formula & case & method & remark & d_min(Al–X), X = any neighbouring atom [Å] \\
\hline
an extra Al atom in amorphous Hf2Si2O5N2 & charge +3, mean over cells' lowest sites & r²SCAN & this method missed its lab check; a learned potential made the glass & 1.76 \\